| Formula | Symmetry | System | Functional | Remark | Result |
|---|---|---|---|---|---|
| beta-Si₃N₄ | - | C_N–B_Si center, charge +1, spin 1/2, on the N site with 3 Si at a mean 1.73 Å, about C1 symmetry, nucleus: C with 1 N at 1.54 Å and 2 Si at 1.88 Å, part of the defect and with the most spin | DD-PBE0 on HSE06 geometries | - | carbon-13 contact hyperfine coupling 139 MHz; dipolar ¹³C hyperfine coupling constant T (A∥ = a_iso + 2T) 71.3 MHz; Voronoi atomic spin population ρ 0.747 electrons |
| Al3Sc | Pm-3m | slip by 1/2[1-10] on (111), between atomic planes 2.29 Å apart, under 3% compressive strain along the plane's normal, counting the work against that constant stress | r2SCAN | not checked against measurements | unstable stacking energy, atoms relaxed laterally as well as along the fault normal 860 mJ/m²; position of the unstable stacking fault as a fraction of the slip vector (normal and lateral relaxation) 0.76 |
| amorphous SiO2 with 4.1 OH per nm², carrying the product of O-H* + Ru(EtCp)(dmpd) → O-Ru(EtCp)* + Hdmpd | - | H2 adsorbed, 1.45 nm² supercell, gas pressure 10 Pa | transition-state theory on optB88-vdW//r²SCAN+rVV10 | not checked against measurements; one patch of a glass that a learned potential made; the precursor's own reaction is doubtful; the slab has a lower form | log10 of the equilibrium fractional coverage of the molecular (non-dissociated) precursor state at 250 °C, ignoring its reactions -7.7 |
| dissociation of adsorbed CH₃C(C)CH₂ into CH₃C(C)CH* and H* on Al-terminated RuAl(100) | - | - | harmonic transition-state theory on rev-vdW-DF2 | this method missed its lab check on barriers | log10 k_fwd (s⁻¹) at 200 °C 1.1; log10 k_fwd (s⁻¹) at 300 °C 3.2; log10 k_fwd (s⁻¹) at 400 °C 4.7; log10 of the reverse rate constant in s⁻¹ at 300 °C, per site at unit coverages 6.0 |
| BAs | F4̄3m, No. 216 | antiphase boundary with (110) as its boundary plane, after in-plane rigid-body translation from the ideal structure, 3% tensile strain normal to the plane, including work against the constant stress, fault spacing 32 Å | HSE06 on r²SCAN geometries | not checked against measurements | theoretical bandgap narrowing 0.077 eV; valence band edge shift with respect to the perfect crystal 0.032 eV; conduction band offset relative to the perfect crystal (positive upward) -0.045 eV; theoretical reference band gap, defect-free bulk 1.578 eV |
| cyclic fragment cyclo[C(CH₂CH₃)CH₂CH₂CH₂CH₂] on Ru/Si-terminated RuSi(110) with CsCl-type structure | - | - | rev-vdW-DF2 | this method missed its lab check | formation energy referenced to gas-phase CH₄ and H₂ 4.83 eV |
| GaN | P6₃mc, No. 186 | wurtzite, uniaxial tension along [101̄1], all other stress components relaxed | r2SCAN | - | ε_trans along [1̄21̄0] at ε_axial = +1% -0.2 %; ε_trans along [1̄21̄0] at ε_axial = +2.5% -0.5 %; ε_trans along [1̄21̄0] at ε_axial = +5% -0.9 %; ε_trans along [1̄21̄0] at ε_axial = +7.5% -1.3 %; ε_trans along [1̄21̄0] at ε_axial = +10% -1.5 %; ε_trans along [1̄21̄0] at ε_axial = +12.5% -1.6 % |
| the gas-phase reaction HfCl3(NEt2) → HfCl3(NHEt) + C2H4 | - | - | ωB97M-V//PBE0-D3(BJ) | not checked against measurements | Δ‡H at 298 K (one step) 324.3 kJ mol⁻¹; one-step free-energy barrier, ΔG‡, at T = 298 K and p = 1 bar 324 kJ mol⁻¹; one-step free-energy barrier, ΔG‡, at T = 500 K and p = 1 bar 324 kJ mol⁻¹; one-step free-energy barrier, ΔG‡, at T = 700 K and p = 1 bar 324 kJ mol⁻¹ |
| reaction of HF with the arsenic-doped oxide model cluster SiF₃-OAs(OH)₂ in water that breaks the Si–O bond | - | associative pathway, 3 additional explicit waters, etchant concentration 1 mol/L | LC-ωPBE-D3(BJ)/SMD//B3LYP-D4 | this method missed its lab check; in ωB97M-V/SMD it lies below a neighboring minimum, so is no barrier from that side | Gibbs free energy of TS3 (H transfer) relative to the separated reactants at 25 °C 1.1 kJ mol⁻¹; free energy of the H-transfer transition state TS4 relative to the isolated reactants at 25 °C 3.1 kJ mol⁻¹ |
| ZrF₄(s) | C2/c | etch reaction ZrF4(s) + pyridine(g) → ZrF4(py)(g) (py = pyridine) | r²SCAN+rVV10 | - | total reaction energy per atom removed 1.46 eV |
| pristine (100) surface of TiN | - | MoO2Cl2 adsorbed on a full inhibitor layer of HCOOH (bound by HCOOH → CHO2* + ½ H2; 5.6 per nm²), less one molecule per cell,, 1.78 nm² supercell, gas pressure 10 Pa | transition-state theory on optB88-vdW//r²SCAN+rVV10 | not checked against measurements; with estimated vibrations | log10 of the equilibrium fractional coverage of the molecular (non-dissociated) precursor state at 400 °C, ignoring its reactions -1.1 |
| the gas-phase dissociative electron attachment e⁻ + IrO2Cl → IrOCl⁻ + O | - | - | ωB97M-V//ωB97X-D3(BJ) | not checked against measurements; unsure, as CCSD(T) disagrees; a ground state's spin is unsure | 0 K thermochemical threshold energy 1.87 eV |
| adsorbate-free Si₀.₅Ge₀.₅(100) with p(2×2) dimer buckling | - | one impact of a neutral 50 eV Ar atom, incident at 75° from the normal, on a line that passes 1.98 Å from Ge at the top and 1.95 Å from Si 0.9 Å below the top, slab at 0 K | r²SCAN molecular dynamics | not checked against measurements; one trajectory, not a mean | number of substrate bonds left broken 0.00 |
| aqueous conversion of [Al(C3H6NO3)(H2O)4]²⁺ (octahedral, singlet, ligand bound by 1 amine N and 1 carboxyl O, protonated at alcohol O) to [Al(C3H7NO3)(OH)(H2O)4]²⁺ (octahedral, singlet, ligand bound by 1 carboxyl O, protonated at alcohol O and amine N) | - | balanced by liquid water; ligand, in any protonation state: L-serinate | ωB97M-V/SMD//B3LYP-D4 with 12 explicit outer waters and a learned potential's vibrations | not checked against measurements; unsure by about 10 kJ/mol | standard Gibbs free energy change at 25 °C 5.0 kJ mol⁻¹ |
| clean Ru(0001) | - | reaction Ru(EtCp)2 → C14H17Ru* + H* (by C-H scission; Ru(EtCp)2 = bis(ethylcyclopentadienyl)ruthenium) at a full inhibitor layer of butylamine (bound by BuNH2 → C4H10N* + ½ H2; 2.5 per nm²), 1.57 nm² supercell, gas pressure 10 Pa | transition-state theory on optB88-vdW//r²SCAN+rVV10 | not checked against measurements; an unconfirmed saddle; assumes that the H is carried off; with estimated vibrations | log10 of the net turnover frequency in s⁻¹ at 150 °C, neglecting competing reactions -1.8; log10 of the net turnover frequency in s⁻¹ at 250 °C, neglecting competing reactions -1.8; log10 of the net turnover frequency in s⁻¹ at 350 °C, neglecting competing reactions -1.7 |
| reaction 4 Ir(C2H4)2Cp(g) + 7 SiH2Cl2(g) → Ir4Si5(s) + 4 CpH(g) + 2 SiCl2(g) + 8 C2H4(g) + 10 HCl(g) | - | - | r²SCAN+rVV10//rev-vdW-DF2 | this method missed its lab check, putting depositions too far uphill | electronic contribution to the reaction energy 4.80 eV; Gibbs free energy of reaction at 200 °C and 1 bar partial pressure of each gas -4.58 eV; Gibbs free energy of reaction at 300 °C and 1 bar partial pressure of each gas -6.42 eV; Gibbs free energy of reaction at 400 °C and 1 bar partial pressure of each gas -8.25 eV |
| surface reaction AlClI₂* → AlI₂* + Cl* on the Al-terminated γ-TiAl(110) surface | - | - | rev-vdW-DF2 | this method puts whole depositions too far uphill | ΔE of reaction with adsorbates at infinite separation 0.09 eV |
| HF on bare t-W₂N(001) (β-Mo₂N structure type) | - | not dissociated, surface concentration 0.68E14 cm-2 | r²SCAN+rVV10 | the surface is metastable, as it has a lower form; at best metastable, as a reacted form is lower in r2SCAN+rVV10 | length of the shortest adsorbate-to-surface F-W bond 2.32 Å; largest Δr(F–H) upon adsorption 0.048 Å |
| clean Cu(111) | - | reaction Ru(tmm)(CO)3 → Ru(tmm)(CO)2* + CO* (Ru(tmm)(CO)3 = tricarbonyl(trimethylenemethane)ruthenium) at a full inhibitor layer of hexafluoroacetylacetone (enol) (bound by Hhfac → C5HO2F6* + ½ H2; 2.7 per nm²), less one molecule per cell,, 1.48 nm² supercell, gas pressure 10 Pa | transition-state theory on rev-vdW-DF2//r²SCAN+rVV10 | not checked against measurements; the inhibitors move aside, over an unknown barrier; the product can fall back, so it assumes a further step that takes 1 s; with estimated vibrations | log10 of the net turnover frequency in s⁻¹ at 150 °C, neglecting competing reactions -3.9; log10 of the net turnover frequency in s⁻¹ at 250 °C, neglecting competing reactions -5.7; log10 of the net turnover frequency in s⁻¹ at 350 °C, neglecting competing reactions -6.9 |
| gaseous [(MgBr2)2]⁺ | - | doublet, cation of: magnesium dibromide dimer | ωB97X-D3(BJ) | - | zero-point energy 0.153 eV; harmonic wavenumber of the lowest-frequency vibration 46 cm-1; maximum harmonic wavenumber ν̃_max 392 cm-1 |
| cluster of 4 In atoms on the 2×1-reconstructed Si(100) surface with one H adsorbed on each dimer atom | - | no chemical reaction with the support | PBEsol | the same calculation in r2SCAN+rVV10 missed its lab check; rests on an intact structure that is metastable against reacting with the surface; the flat form isn't level | energy of the heaped or upright form less the flat-lying form 0.31 eV |
| amorphous HfO₂ surface bearing 6.7 OH groups per nm² | - | reaction Hf(NEtMe)4 → HfC12H32N4(H)* (in which the surface's O-H bond parts, with what it took from the surface in brackets; Hf(NEtMe)4 = tetrakis(ethylmethylamido)hafnium) at a full inhibitor layer of butylphosphonic acid (bound by BuPO3H2 + OH* → PC4H10O3* + H2O; 3.3 per nm²), A = 1.19 nm² per cell | optB88-vdW//r²SCAN+rVV10 | not checked against measurements; an unconfirmed saddle; one patch of a glass that a learned potential made | ΔETS (vs. separated reactants) 0.47 eV; activation energy Ea referenced to the adsorbed state 1.58 eV; ΔETS, inhibited minus uninhibited surface, each at its best site 2.20 eV |
| amorphous WO₃, OH coverage 4.1 nm⁻² (native WOx model) | - | reaction Ru(EtCp)2 → Ru(EtCp)* + EtCp* (Ru(EtCp)2 = bis(ethylcyclopentadienyl)ruthenium), A = 1.46 nm² per cell | r²SCAN+rVV10 | one patch of a glass that a learned potential made; the saddle covers only part of the step | dTS(Ru–O) of the bond formed in the reaction 1.96 Å; dTS(C–W) of the bond formed in the reaction 2.44 Å; Ru-C interatomic distance at the TS geometry (min. of 5 bonds broken in the reaction) 3.26 Å; longest ruthenium–carbon distance in the transition state among the 5 such bonds broken in the reaction 4.43 Å; minimum possible magnitude of the transition state's imaginary frequency 83 cm-1 |
| breithauptite (NiSb) | P63/mmc | (11-20) top surface, current along [0001], single crystal with fully diffuse surfaces | r²SCAN + a Boltzmann size-effect model | not checked against measurements; its bulk resistivity comes from a calculation that missed its lab check | 295 K resistivity of a square nanowire, 5 nm × 5 nm cross-section 34.6 μΩ cm; 295 K resistivity of a square nanowire, 10 nm × 10 nm cross-section 22.3 μΩ cm; 295 K resistivity of a square nanowire, 20 nm × 20 nm cross-section 15.6 μΩ cm |
| cluster of 3 Mo atoms on W(110) | - | most favorable adsorption geometry found, cluster unreacted with the surface | PBEsol | the same calculation in r2SCAN+rVV10 missed its lab check | island binding energy per atom with respect to well-separated adatoms (> 0 if bound) 0.23 eV; E_detach (one atom to an isolated adatom) 0.39 eV; excess energy per atom relative to the bulk metal 0.68 eV; energy released per atom on forming the adsorbed cluster from free gas-phase atoms (positive if exothermic) 6.44 eV |
| A15 IrMo₃ | - | r2SCAN lattice parameters and atomic positions | r²SCAN + SOC | the lattice has imaginary phonons at 295 K in one or more functionals | ρ₀λ product (constant mean free path approximation) 11.1 ×10⁻¹⁶ Ω m² |
| single H substituting for one O in amorphous Ga–Zn oxide of composition Ga:Zn = 1:5 | - | two H–Ga bonds (1.74 Å, 1.74 Å), first O neighbour of H at 2.64 Å, defect in the +1 charge state | r2SCAN | a learned potential made the glass; this method's wavenumbers just missed their lab check | top harmonic frequency among the H vibrations 1492 cm-1; Bader charge of H -0.49 e |
| non-crystalline InGaZnO₄ formed by cooling at 3 kelvin per picosecond | - | Zn atom (bonded to 5 O; 2.92 Å from the defect) at an O vacancy holding one H (charge -1; as H on metal; the missing O was bonded to 2 In, 1 Ga and 1 Zn; nearest metals In at 1.3 Å, In at 2.1 Å, Ga at 2.3 Å, Zn at 2.7 Å and Ga at 3.4 Å) | HSE06 on r²SCAN geometries | such values missed their lab check; a learned potential made the glass; metals trap two of the electrons, and in HSE06 such forms are almost never as stable as charge +1 | ⁶⁷Zn quadrupole coupling C_Q (eQV_zz/h) -27.3 MHz |
| zinc interstitial in amorphous MgAl₂O₄ | - | averaged over the lowest-energy site in each cell | DD-PBE0 on r²SCAN geometries | not checked against measurements; a learned potential made the glass | (2+/0) level relative to the valence band maximum 4.88 eV |
| the gas-phase reaction SbMe3 + NH3 → SbMe2(NH2) + CH4 | - | - | ωB97M(2)//PBE0-D3(BJ) | not checked against measurements | ΔH_298K for the reaction -17.5 kJ mol⁻¹ |
| gaseous NiCl⁺ | - | cation of: nickel monochloride | ωB97M-V//ωB97X-D3(BJ) | - | lowest-energy spin multiplicity 3 |
| antipolar orthorhombic (Pbca) Hf0.5Zr0.5O2 with Al on 6.25% of the cation sites and compensating vacancies on 1.56% of the O sites | - | clamped to the polar phase's (001) plane at -2% biaxial strain, in its own lowest orientation, one quasi-random Hf15Zr15Al2O63 cell | r²SCAN+rVV10 | - | effective coordination number of O 3.3; mean interatomic distance from O to its bonded neighbors 2.117 Å |